Computed values

r2SCAN predicts that an O atom (bonded to 3 Ga; 1.92 Å from the defect) at an O vacancy holding two H (charge +2; as one H on metal and a hydroxyl; the missing O was bonded to 1 In, 1 Ga and 1 Zn; nearest metals Ga at 2.0 Å, In at 2.2 Å, Zn at 2.2 Å, Ga at 3.2 Å and Ga at 3.8 Å) in amorphous 1:4:1 indium-gallium-zinc oxide (remark: not checked against measurements; a learned potential made the glass; without the cell's charged background, about 0.2 eV higher per unit of positive charge; with the core hole its sign may differ) has an O 1s binding energy shift without final-state effects, relative to the O average in the defect-free film of 0.02 eV and an initial-state contribution to the O 1s binding energy shift, referenced to the same atom with no defect present of 0.32 eV.
r²SCAN+rVV10 on rev-vdW-DF2 geometries predicts that an ordered monolayer of the sulfonic acid C12H26O3S (R-SO3H → RSO3* + H*, R = dodecyl, H* on a surface anion) on unpassivated (110) face of rutile-structured TiO2 (5.23 molecules/nm², 2 per cell) (remark: this kind of calculation missed its lab check; sensitive to the slab's thickness; such changes were mostly too negative; not every molecule is bonded to the surface; protons moved, so the layer isn't quite the equation's product) has a work function shift ΔΦ on coating (vacuum-level step, excluding band bending) of -1.15 eV.
PBEsol on rescaled r²SCAN geometries predicts that a freestanding 1.1-nm-thick (100)-oriented thin film of copper dialuminide (CuAl2) [I4/mcm] (ordered nitrogen adsorption at 3.5 atoms/nm² on the upper face of a slab of 11 atomic planes, each side ending in Al initially 1.09 Å from the Al plane beneath) (remark: this method missed its lab check on elements' work functions; partly reconstructed from the ideal cut) has a work function Φ averaged over both faces of 4.14 eV.
r²SCAN on HSE06 geometries predicts that a vacancy–zinc defect pair (V_O–Zn_Al) in α-aluminum oxide (charge +2, spin 1/2, about C1 symmetry, nucleus: O with 4 Al at 1.86 to 1.98 Å, 5.9 Å from the atom with the most spin) has a ¹⁷O C_Q of 2.22 MHz and an integrated spin magnetization in the atom's Voronoi volume of 0.033 electrons.
rev-vdW-DF2 predicts that the elementary step CH2NCH2* + * → CH2NCH* + H* on Ni2Al3(10-11) with Al termination (remark: this method missed its lab check) has an activation barrier relative to the adsorbed reactant of 0.74 eV.
PBEsol predicts that the band of the symmetric Zn-C stretch of CH3 bonded to two Zn (one mode per cell) at the reacting site after the step AlMe2* → AlMe* + Me* (earlier: AlMe3 monomer dissociates at its bond to Me) on amorphous InGaZnO4 with no adsorbates (lateral cell size 1.2 nm²) (remark: one small patch, and a learned potential made the glass; the product may have lower forms) has a ⟨d⟩ of the stretching bonds of 2.061 Å.
optB88-vdW//rev-vdW-DF2 gives the surface reaction SiH3Cl_ad → SiH2Cl_ad + H_ad on Si-terminated MoSi2(112) (tetragonal phase) in the presence of 19.4 coadsorbed Mo per nm² (simulation cell of 1.24 nm² in the surface plane) (remark: the same calculation in rev-vdW-DF2 missed its lab check on clean surfaces' barriers; an adsorbed state may be short-lived; the path may rise further; only an estimate, as no saddle converged) a reverse reaction barrier with respect to separately adsorbed products of 2.32 eV.
PBEsol on HSE06 geometries predicts that Sc on Hf's site next to interstitial H in HfZrO4 [Pc] (polar orthorhombic phase, Hf and Zr in alternate (001) planes, charge +1, spin 1/2, about C1 symmetry, nucleus: Hf with 7 O at 2.02 to 2.26 Å, 2.26 Å from the atom with the most spin) has an integrated spin magnetization in the atom's Voronoi volume of -0.009 electrons.